Calculations on Sr2HgO2Br2 (space group C2/m) with DFT-r2SCAN yield a r2SCAN gap without SOC of 3.83 eV. With r2SCAN+rVV10 shifted to the HSE06 gap, we obtain for Li2TeO3 (space group C2/c) a photon energy hν at the 1 per micron onset of direct absorption of 4.92 eV, a calculated absorption onset relative to the band gap of 0.17 eV, a photon energy hν at the 10 per micron onset of direct absorption of 4.93 eV, an α_dir(589 nm) of 0.00 per μm and a maximum theoretical PV efficiency for a 0.5-micrometer-thick absorber (direct absorption only) of 0.0 %. Calculations on Ba2AcPaN4 (space group P2/m) with DFT-r2SCAN yield an average net Bader charge per Ba atom of 1.33 e, an average net Bader charge per Ac atom of 1.95 e, an average net Bader charge per Pa atom of 2.47 e and an average net Bader charge per N atom of -1.77 e. Calculations on NpTl4F10 (space group C2/m) with DFT-r2SCAN yield a magnitude of the Np spin magnetic moment with spin-orbit coupling of 2.21 μB. With r2SCAN+rVV10, we obtain for V4AgTe8 (space group F-43m) a magnitude of the V spin magnetic moment with spin-orbit coupling of 1.82 μB, a magnitude of the Te spin magnetic moment with spin-orbit coupling of 0.12 μB and a net spin moment with SOC of 6.97 μB per formula unit. Calculations on GdPrCl3 (space group C2/m) with r2SCAN+rVV10 yield an E_f of -2.21 eV/atom. With r2SCAN+rVV10, we obtain for CuAg2SbTe4 (space group I-42m) a cell volume per atom of 30.7 Å^3/atom. Calculations on IrTlK2Br6 (space group R-3) with r2SCAN+rVV10 yield a VBM-referenced center of mass of the occupied Ir 5d partial DOS of -2.04 eV, a number of electrons in occupied 4p states per Br atom of 5.4 and a VBM-referenced center of mass of the occupied Br 4p partial DOS of -2.52 eV. Calculations on Cr5Sb4 (space group I4/m) with DFT-r2SCAN yield an E_f of -0.01 eV/atom. With DFT-r2SCAN, we obtain for Zr2CoPdZn (space group P21/m) an average net Bader charge per Zr atom of 1.49 e, an average net Bader charge per Co atom of -1.23 e, an average net Bader charge per Pd atom of -1.56 e and an average net Bader charge per Zn atom of -0.19 e. With DFT-r2SCAN, we obtain for InZn2Hf (space group P4/mmm) a density of states at the Fermi energy including spin-orbit interaction of 0.30 per eV per atom. With DFT-r2SCAN, we obtain for Sr3TeO6 (space group P21/c) a second-order elastic constant C46 of 9.5 GPa.